Simulation summary

When the reaction Ru(C2H5)Cp(CO)2(g) + 71/12 O3(g) → Ru(s) + 9 CO2(g) + 13/4 H2(g) + 7/4 H2O(g) is calculated with r2SCAN+rVV10//rev-vdW-DF2 (remark: this method missed its lab check, putting depositions too far uphill), the ΔE_rxn (electronic) is -46.39 eV, the ΔrG at 200 °C, pi = 1 bar for every gas is -50.89 eV, the ΔrG at 300 °C, pi = 1 bar for every gas is -51.76 eV and the ΔrG at 400 °C, pi = 1 bar for every gas is -52.63 eV.
When the reaction Mo(C6H6)2* → Mo(C6H6)* + C6H6* on Si-terminated tetragonal MoSi2(112) precovered with 19.4 Mo per nm² (1.65 nm² cell) is calculated with harmonic transition-state theory on RPBE//rev-vdW-DF2 (remark: the barrier may be far too high, as the path may not begin at the reactant's lowest pose; the surface itself rearranges; only an estimate, as no saddle converged; may be too fast, as any rise to the separated fragments isn't counted), the common logarithm of the reaction probability per molecule striking the surface from the gas at 300 °C is 0.0.
We ran HSE06//r2SCAN+rVV10 on S adsorbed on clean Ge(100)-p(2×2) with tilted dimers, 0.8 atoms/nm² (1.28 nm² cell) (remark: r2SCAN+rVV10 missed its lab check on level shifts) and found that its surface-modification-induced change in vacuum level relative to the electrostatic potential at the slab center is 0.25 eV.
We ran HSE06-D3(BJ)//r2SCAN+rVV10 with a ωB97M-V cluster correction on the reaction ZrCp(NMe2)3 → Zr(C5H5)(NMe2)2* + NMe2* (dissociative adsorption) on bare, siloxane-bridged (0001) surface of α-quartz SiO2 (1.44 nm² cell) (remark: r2SCAN+rVV10 missed its lab check on barriers; another bond may react more easily; may be largely strain; the saddle may be that of another motion) and found that its backward barrier from an intermediate is 0.06 eV.
When an ordered alloy with As on 1 of 16 Cu sites in Cu (Fm-3m) (neutral Cu15As cell of symmetry Im-3m, in tension along [110], other stresses relaxed) is calculated with r²SCAN, the elastic strain energy per atom under a tensile strain of 10% is 24.9 meV atom⁻¹.
When SiH2I2(ads) → SiHI2(ads) + H(ads) on Si-terminated NiSi2(111), CH2CHCH2-precovered at 5.2 nm⁻² (1.15 nm² cell) is calculated with optB88-vdW//rev-vdW-DF2 (remark: the same calculation in rev-vdW-DF2 missed its lab check on clean surfaces' barriers; the surface itself rearranges; the layer rearranges into a higher form than its reference, and a lower one may exist; the layer has a lower arrangement that the search missed; the search may have missed a lower arrangement of the layer; the barrier may be too low, as DFT didn't follow the whole path), the reverse reaction barrier with respect to separately adsorbed products is 1.13 eV.
When substitutional P at a Si site of the coincidence interface joining Si-terminated NiSi2(111) to Ti-terminated TiN(111) (substituting for Si 0.7 Å from the interface plane, one solute atom per 0.88 nm², matched at 7:12 surface cells, rotated by 10.9°, TiN strained by -2.8% and -2.8%) is calculated with r²SCAN (remark: not checked against measurements; an idealized interface, with no sites tried inside the TiN), the segregation energy E_seg (zero: solute substituting in bulk NiSi2, negative: bound) is -0.81 eV.
We ran ωB97M-V/SMD//B3LYP-D4 with no outer waters on [Mn(C3H2O4)(H2O)4]+ in aqueous media (octahedral, quintet, ligand bound by 2 carboxyl O; ligand, in any protonation state: malonate) and found that its HOMO energy level (E_HOMO) is -10.455 eV, its orbital energy of the possibly diffuse LUMO is -1.642 eV, its continuum solvation energy is -491.8 kJ mol⁻¹ and its electric dipole moment with respect to the center of mass is 24.92 D.
We ran r²SCAN on Ga(i) migration in Ti2CN (I41/amd) (an ordered alloy) and found that its q_Bader(Ga) at the transition state is 0.98 e, its m_Ga at the TS is 0 μ_B, its defect relaxation volume in the saddle-point configuration is 21.9 Å^3, its d_min(Ga-N) at the TS is 1.81 angstrom, its d_min(Ga-C) at the TS is 1.85 angstrom and its d_min(Ga-Ti) at the TS is 2.13 angstrom.
We ran HISS on the (V_O + H) complex near the interface of a HfO2/SiO2 stack on a Si(001) substrate (model 2) (2.6 Å into the amorphous SiO2 from interface 1, the upper (001) face of Si against SiO2) (remark: one site in one model; not checked against measurements) and found that its binding energy Eb referenced to an isolated H atom, positive for a bound state, with the defect charge unchanged at +1 is 4.26 eV, its binding energy Eb referenced to an isolated H atom, positive for a bound state, with the defect charge unchanged at 0 is 2.74 eV, its E_bind (isolated H atom reference, EF = E_VBM(Si), > 0 if bound) is 3.27 eV, its binding energy Eb with respect to a free H atom (EF at Si mid-gap, Eb > 0 if bound) is 2.74 eV and its BE relative to gas-phase atomic H (EC − EF = 0 in Si, positive = favorable binding) is 2.89 eV.
We ran HSE06 on r2SCAN geometries on an O atom (bonded to 2 In and 1 Ga; 3.07 Å from the defect) at interstitial H (charge -1; as a hydroxyl; nearest metals Ga at 2.6 Å, In at 2.6 Å, In at 2.6 Å, Ga at 3.1 Å and In at 3.2 Å) in non-crystalline In-Ga oxide of metal composition In:Ga = 1:1 (remark: such values missed their lab check; a learned potential made the glass; it may ionize in a larger cell; metals trap two of the electrons, and in HSE06 such forms are almost never as stable as charge +1; includes a lasting rearrangement of the glass) and found that its ¹⁷O NMR quadrupolar coupling parameter C_Q is 5.66 MHz.
We ran CCSD(T)//ωB97X-D3(BJ) on gaseous TiCl4(OH2) (name: aquatetrachlorotitanium) (remark: not checked against measurements; a large triples correction) and found that its vertical electron affinity is 2.17 eV, its adiabatic electron affinity (EA_a) is 2.73 eV and its first VDE of the corresponding monoanion is 3.26 eV.
We ran HSE06 on r2SCAN+rVV10 geometries on P21/c monoclinic ZrO2 in which N occupies 3.12% and Cl occupies 3.12% of the anion sites (stress-free, Zr32O60N2Cl2 cell) (remark: not checked against measurements) and found that its energy referenced to the polar Pca21 structure is -70.2 meV per formula unit.
When a substrate-free layer, 2.23 nm thick, parallel to the (100) plane of TaC (tantalum carbide) (Fm-3m) (10 atomic layers, 300 K, current along [001]) is calculated with PBEsol on rescaled r2SCAN geometries (remark: not checked against measurements), the width-normalised ballistic conductance for a chemical potential shift of -0.2 eV is 23.9 G₀/nm, the width-normalised ballistic conductance for a chemical potential shift of -0.1 eV is 24.6 G₀/nm, the width-normalised ballistic conductance for a chemical potential shift of +0.1 eV is 27.0 G₀/nm and the width-normalised ballistic conductance for a chemical potential shift of +0.2 eV is 31.1 G₀/nm.
When a Li substitutional on Mo (LiMo) in 3R-molybdenum disulfide (R3m) is calculated with HSE06 (remark: a charge may not be stable), the (−3/−2) CTL above the VBM is 1.23 eV and the (−3/−2) CTL below the CBM is 0.07 eV.
When a Ge substitutional on Zn (GeZn) in ZnTe (zinc telluride) (net spin 1 μB at charge +1 and 0 μB at charge 0) is calculated with r²SCAN (remark: such barriers missed their lab check, and real ones can be far lower), the classical thermal barrier for electron capture from the 1D configuration-coordinate model, starting charge state +1 is 0.97 eV, the activation barrier for capture of an electron at charge +1, Marcus model is 1.09 eV, the classical hole capture barrier at charge 0 from the configuration coordinate diagram is 0.20 eV and the Marcus barrier for hole capture in charge state 0 is 0.14 eV.
When a K substitutional on Al (KAl) in AlN (aluminum nitride) (charge +1, spin 3/2, about C3v symmetry, nucleus: Al with 4 N at 1.86 to 1.91 Å, 1.91 Å from the atom with the most spin, mean of 3 alike) is calculated with HSE06 (remark: a state with opposed spins is lower; the ground state is unsure), the aluminum-27 nuclear quadrupole coupling eQV_zz/h is 6.92 MHz, the EFG asymmetry (Vxx − Vyy)/Vzz is 0.67, the net spin within the atom's Voronoi cell is 0.001 electrons, the integrated s spin density inside the atomic PAW sphere is -0.003 electrons, the atomic p spin population ρp (PAW sphere) is -0.005 electrons and the d contribution to the site's PAW-sphere spin magnetisation is 0.004 electrons.
We ran PBE0-D3(BJ)/SMD//B3LYP-D4 on the aqueous cleavage of the In-P bond of In(OH)2(H2O)-PH2 (a cluster model of InP) by acid hydrolysis with H3O⁺ (2 further explicit waters, etchant at 1 mol/L, hydrolysis) (remark: this method missed its lab check; the change with temperature is unreliable; the metal has fewer neighbors than in many solids, so may react far more easily than its film; the metal may hold too few waters; ωB97M-V's barriers on metals are below measured ones) and found that its log10 of the per-bond transition state theory rate in s⁻¹ at 80 °C in 1 M etchant is 2.1 and its log10 of the per-bond transition state theory rate in s⁻¹ at 160 °C in 1 M etchant is 3.9.
We ran HSE06 on r2SCAN geometries on an O vacancy with one H 2.8 Å away (charge 0; as H on metal; the missing O was bonded to 2 In, 1 Ga and 1 Zn; the metals nearest to the vacant site are In at 1.2 Å, Zn at 1.9 Å, Ga at 2.5 Å, In at 3.2 Å and Zn at 3.4 Å) in amorphous 1:3:6 indium-gallium-zinc oxide (remark: not checked against measurements; a learned potential made the glass; it may ionize in a larger cell; this form is never the stable one in HSE06) and found that its overall ESR hyperfine broadening from In, Ga and H nuclei (standard deviation σ) is 484.4 mT, its RMS field spread σB of the whole In, Ga and H EPR hyperfine pattern about its center of gravity (largest single-nucleus contribution excluded) is 15.0 mT and its spin participation ratio (as a fraction of a cell of about 150 atoms) is 0.042.
We ran HSE06 on the complex formed by a Li substitutional on Ga and a Mn substitutional on Ga (LiGa–MnGa) in GaN (gallium nitride) (charge -2, spin 2, about Cs symmetry, nucleus: Mn with 4 N at 1.85 to 2.04 Å, part of the defect and with the most spin) (remark: transition-metal guests' couplings missed their lab check; the orbital term is left out, and may be large) and found that its ⁵⁵Mn A-tensor principal component (smallest in magnitude) is -84.2 MHz, its intermediate-magnitude principal value of the ⁵⁵Mn hyperfine tensor is -96.2 MHz, its strongest principal component of the manganese-55 hyperfine interaction is -152 MHz and its core-polarization (CP) term of the ⁵⁵Mn isotropic HFCC is -239 MHz.
We ran r2SCAN+rVV10 on a slab model of the orthorhombic Pca21 Hf0.5Zr0.5O2 (111) surface (free-standing, 6 cation layers) (polar axis c, Hf and Zr in alternate planes, with 1 × (OH⁻ added on the positive face and H⁺ added on the negative face), doped with 1 Ge for Hf per 45 Å² cell, dopants in the middle layers) (remark: not checked against measurements; sensitive to the arrangement of H; the k-mesh can miss a band edge) and found that its ionization energy at the positive polar face is 6.59 eV, its IP (P⁻ surface) is 5.68 eV, its Eea (positively polarised face) is 2.81 eV, its Eea (negatively polarised face) is 1.90 eV and its calculated VBM–CBM gap (counting any surface states) is 3.8 eV.
When an In atom (bonded to 5 O; to 6 O without the defect; 2.13 Å from the defect) at an O vacancy (charge +2; the missing O was bonded to 4 In; nearest metals In at 2.1 Å, In at 2.2 Å, In at 2.5 Å, In at 2.6 Å and Zn at 3.4 Å) in amorphous In-Ga-Zn oxide (In:Ga:Zn = 10:1:1) is calculated with HSE06 on r2SCAN geometries (remark: such values missed their lab check, which had only other elements; a learned potential made the glass; the sign means little, as η is near 1), the nuclear quadrupole interaction constant C_Q(¹¹⁵In) is 169 MHz.
When Ti on Si's site next to a vacancy of C in 4H-SiC (P63mc) (4H polytype, charge -2, on the C site with 4 Si at 1.88 to 1.90 Å and the Si site with 4 C at 1.88 to 1.89 Å, atom: C with 3 Si at 1.85 to 1.86 Å and 1 Ti at 2.19 Å, 2.2 Å from the defect) is calculated with r²SCAN, the QTAIM atomic charge of C in the ground state is -2.58 e and the Bader charge difference Δq of C (defective minus pristine crystal) is 0.15 e.
We ran RPBE//rev-vdW-DF2 on the reaction CH3CH2OH* → CH3CHOH* + H* on Pt(111) and found that its saddle-point energy with respect to the gaseous reactant is 0.75 eV.